hydroxylated (101) face of α-cristobalite SiO2 with 4.9 OH nm⁻² present as single silanols, band of the antisymmetric C-H stretch of CH3 bonded to N (the higher in wavenumber of 2 such; 2 modes per cell) at the reacting site after the step O-H* + SiMe2(NMe2)2 → O-SiMe2(NMe2)* + HNMe2, 1.6 nm² cell
functional: PBEsol
remark: the product may have lower forms
mean bond length ⟨r⟩ of the stretching bonds: 1.103 Å

adsorbate-free monoclinic HfO2(001) surface, ordered monolayer of the phosphonic acid C12H27O3P (R-PO(OH)2 → RPO3H* + H*, R = dodecyl, H* on a surface anion), 3.79 molecules per nm², 1 per cell
functional: rev-vdW-DF2
remark: this kind of calculation missed its lab check; includes a rearrangement of the surface
monolayer height, measured from the uncoated surface's highest atom to the molecules' highest atom with H omitted: 12.1 Å

bare molybdenum(110), inhibitor layer of chlorotrimethylsilane (bound by SiMe3Cl → SiC3H9* + Cl*), 1.54 nm² cell
functional: RPBE//r2SCAN+rVV10
remark: r2SCAN+rVV10 missed its lab check on layers' densities and losses; its electronic state is in doubt
reaction energy per newly adsorbed molecule as the surface density rises from 0 to 0.7 molecules/nm²: -0.72 eV
reaction energy per newly adsorbed molecule as the surface density rises from 0.7 to 1.3 molecules/nm²: -0.95 eV
reaction energy per newly adsorbed molecule as the surface density rises from 1.3 to 2 molecules/nm²: -0.36 eV
reaction energy per newly adsorbed molecule as the surface density rises from 2 to 2.6 molecules/nm²: 1.57 eV

orthorhombic La2InSi2 [Pbam, No. 55], r2SCAN structure, axes c < a < b
functional: PBEsol + Boltzmann transport with a constant relaxation time
remark: the same calculation in r2SCAN missed its lab check on Hall coefficients for a constant mean free path; a component's sign depends on the scattering that is assumed; so anisotropic that a polycrystal's value can lie far from the mean
ordinary low-field Hall coefficient R_H for B ∥ a at 295 K (negative for electrons): -1.88 ×10⁻¹⁰ m³/C
normal Hall coefficient at 295 K (low field along b, negative for n-type conduction): 5.96 ×10⁻¹⁰ m³/C
low-field ordinary Hall coefficient R_H at 295 K for B ∥ c: 24.7 ×10⁻¹⁰ m³/C
directionally averaged low-field Hall coefficient R_0 at T = 295 K: 9.60 ×10⁻¹⁰ m³/C

gadolinium-doped Hf0.5Zr0.5O2 in the polar Pca2_1 phase, Gd on 6.25% of cation sites with compensating V_O on 1.56% of O sites, (001) film at -3% biaxial strain, one quasi-random Hf15Zr15Gd2O63 cell, single domain, axis 1 the long one and 3 along the polarization as counted from fluorite
functional: r²SCAN
remark: not checked against measurements; functionals disagree widely
piezoelectric stress coefficient e33: -0.53 C/m2

amorphous Al2O3 film surface with an areal OH density of 7.2/nm², reaction C4H10O3P* + H* → C4H10 + HO3P* at a full inhibitor layer of butylphosphonic acid (bound by BuPO3H2 + OH* → PC4H10O3* + H2O; 5.4 per nm²), 1.11 nm² cell
functional: transition-state theory on ωB97M-V//r2SCAN+rVV10
remark: r2SCAN+rVV10 missed its lab check on layers' densities and losses; a higher saddle may lie on the way; one patch of a glass that a learned potential made; other bonds change too; the loss may only thin the layer; the slab has a lower form; with estimated vibrations
lg(r_net / s⁻¹) per site, competing pathways excluded, T = 150 °C: -26.2
lg(r_net / s⁻¹) per site, competing pathways excluded, T = 250 °C: -18.7
lg(r_net / s⁻¹) per site, competing pathways excluded, T = 350 °C: -13.6
lg(r_net / s⁻¹) per site, competing pathways excluded, T = 450 °C: -9.9

bond scission of adsorbed CHC(CF2)O that gives CHC(CF)O* and F* on copper (111)
functional: RPBE//rev-vdW-DF2
remark: not checked against measurements
reaction energy at infinite separation of the adsorbed species: 0.15 eV

diamond cubic Si [Fd-3m], B on Si's site next to a vacancy of Si, charge -1, spin 1, about C3v symmetry, nucleus: Si with 4 Si at 2.36 to 2.37 Å, 3.99 Å from the atom with the most spin, mean of 6 alike
functional: HSE06
remark: the isotropic part lacks core polarization
smallest-magnitude principal value of the ²⁹Si hyperfine tensor: -11.1 MHz
median-magnitude eigenvalue of A(²⁹Si): -11.5 MHz
²⁹Si A-tensor eigenvalue of greatest magnitude: -17.3 MHz

elementary step *SiH2Cl → *SiHCl + *H over Sc/Si-terminated ScSi(010) (lattice parameters ordered c < a < b)
functional: optB88-vdW//rev-vdW-DF2
remark: not checked against measurements
reaction energy at infinite separation of the adsorbed species: 0.18 eV

F-doped amorphous In-Zn-O (one F_O, In:Zn = 1:1), mean over sites
functional: DD-PBE0
remark: a learned potential made the glass; not checked against measurements
O vacancy filling energy relative to ½F2 (q = +2 empty, q = +1 filled, E_F at the CBM, negative if exothermic): -4.53 eV

octafluorocyclobutane adsorbed on bare β-Ga2O3(010), coverage 0.73 per nm², intact
functional: HSE06-D3//r2SCAN+rVV10
remark: not checked against measurements; the surface is metastable, as it has a lower form
electronic adsorption energy ΔE_ads, exothermic negative: -0.45 eV

AlN, complex of O incorporated on the N sublattice and an Al vacancy, charge -1, spin 1/2, about C1 symmetry, nucleus: Al with 4 N at 1.87 to 1.90 Å, 1.87 Å from the atom with the most spin
functional: HSE06
remark: the isotropic part lacks core polarization
aluminum-27 A-tensor principal value closest to zero: -26.4 MHz
²⁷Al principal hyperfine constant A_ii (middle in magnitude): -29.2 MHz
largest-magnitude principal value of the ²⁷Al hyperfine tensor: -29.6 MHz